Calculated properties

Task: estimate the r²SCAN result for CaOs$_3$B$_2$ in P6/mmm.
Answer: energy of formation -0.14 eV per atom